Computed values

delta-TaN / PBE+SOC (remark: doubtful) / mean Fermi velocity: 9.417 10⁵ m/s
MnCrF4 (space group Cmmm) / r2SCAN / largest spin moment on one atom: 4.188 μB
Li2Mg (space group Cmcm) / r2SCAN / volume: 20.7 Å³ per atom
ordered Hf0.25Zr0.5Ti0.25O2 (space group C222), +1.6% strain applied along the [001] axis / PBEsol (remark: without LO-TO splitting) / top optical phonon: 803 cm⁻¹
TaRuN2 (space group P-6) / PBEsol / volume: 10.8 Å³ per atom
AgBiGe2P4 (space group I-4), +1% (001) biaxial strain / SevenNet-0 (machine-learned potential) / energy relative to the unstrained cell: 0.918 meV/atom / mean in-plane stress, positive in tension: 0.622 GPa
Cu2O (space group Pn-3m), +1.6% (001) biaxial strain / rigid-ion Morse (force field) / energy relative to the unstrained cell: -0.545 meV/atom / mean in-plane stress, positive in tension: -0.434 GPa
VSn3S7Se (space group P3m1) / PBE / net moment: 0.09 μB per atom